DFT results

PBE+D3(BJ) run on Al2TeSe (R3m) finished: unit cell dimension a = 3.903 Å, lattice constant c = 24.97 Å